Simulation summary

With rev-vdW-DF2, we obtain for the band of the skeletal bend at W bonded to S and 10 W (mixed with the skeletal bend at S bonded to C and three W; W-S stretch of S bonded to C and three W; one mode per cell) at the reacting site after the step EtSH → SEt* + H* (EtSH dissociates at a bond to H) on W(110) with no preadsorbed species (1.1 nm² supercell) (remark: not checked against measurements; the product may have lower forms) an out-of-plane IR intensity per cell of 0.0 km/mol.
With PBEsol + harmonic transition-state theory on rescaled r²SCAN geometries and vibrations, we obtain for interstitial O diffusion in W₂C (P-31m, no. 162) (fastest diffusion direction, in the (001) plane, p(H₂O) = p(H₂) = 1 bar, assuming a dilute solution and no compound formation) (remark: not checked against measurements) a log10 P (permeability in atoms/m/s, T = 100 °C) of -20.2, a log10 P (permeability in atoms/m/s, T = 400 °C) of -2.4 and a log10 P (permeability in atoms/m/s, T = 800 °C) of 6.0.
Calculations on one CH4 molecule in GeSe₂ with an amorphous structure (diffusion bottleneck in a single cell, its center 1.84 Å from the closest atom of the guest-free glass, closest contact d(H–Se) = 2.52 Å) with r²SCAN on r²SCAN+rVV10 geometries (remark: not checked against measurements; a learned potential made the glass; the gas only turns or shifts at the saddle; the barrier is only a lower bound for its path; a lower path may be missing; counted from a lower form of the glass) yield an activation energy for diffusion, from the most stable site to the top of the easiest path through the glass of 1.27 eV.
Calculations on a Zr atom (bonded to 4 Cl, and to 3 Co of the surface) of intact adsorbed ZrCl4 on bare (0001)-oriented cobalt surface (at a coverage of 1.19/nm²) with r²SCAN on r²SCAN+rVV10 geometries yield a ground-state partial charge on Zr from Bader analysis of 1.92 e, a Bader charge of Zr with the core hole (hole charge included) of 1.56 e, a local spin moment m_s(Zr) in the ground state of -0.36 Bohr magnetons, a Zr local spin moment in the core-ionized state of -1.05 Bohr magnetons and a Bader electron gain ΔN of the adsorbate in response to core ionization (overestimates the transferred charge) of 1.23.
Calculations on diffusion of the pair of substitutional Ti and a vacancy on Si sites along the (112)[1-10] symmetric tilt grain boundary in C11b WSi2 with DFT-r2SCAN (remark: not checked against measurements; may depend on the cell's width) yield an activation energy for migration along [1-10] of 2.65 eV, a minimum migration barrier over directions, relative to the bulk value of 1.39 eV and a migration barrier in the easiest direction minus the bulk's, plus the segregation energy of -0.74 eV.
With LAK on r²SCAN geometries, we obtain for a Ga atom (bonded to 5 O; 3.04 Å from the defect) at an O vacancy holding two H (charge 0; as two H on metals; the missing O was bonded to 3 In; nearest metals In at 1.9 Å, In at 2.1 Å, In at 2.3 Å, In at 3.1 Å and Ga at 3.4 Å) in a-InGaZnO (In:Ga:Zn = 2:1:1) (remark: such values missed their lab check; a learned potential made the glass) a C_Q(⁷¹Ga) of 16.9 MHz.
With DFT-PBEsol, we obtain for the band of the bend of OH bonded to Si (mixed with the Si-O stretch of OH bonded to Si; motion of the slab's own bonds; 5 modes per cell) at the reacting site after the step Sn-O-H* + HfCl4 → Sn-O-HfCl3* + HCl (earlier: SnCl4 binds at O-H and loses Cl as HCl, then H2O replaces the grafted group's Cl with OH, releasing HCl (three times)) on α-cristobalite SiO₂(101) surface with 4.9 single silanol groups per nm² (1.6 nm² supercell) (remark: not checked against measurements; the product may have lower forms) an out-of-plane IR intensity per cell of 190 km/mol.
With rev-vdW-DF2, we obtain for the reaction AlH(Cp)* → AlH* + (Cp)* on Al/Cu-terminated η2-CuAl(001) (axes b < c < a) (remark: this method puts whole depositions too far uphill) a reaction energy with each species adsorbed separately of -0.33 eV.